DFT results

| Compound | Space group | Functional | Mean atomic volume [A^3/atom] |
|---|---|---|---|
| Rb₂HoPuTe₄ | P2/m | r2SCAN+rVV10 | 37 |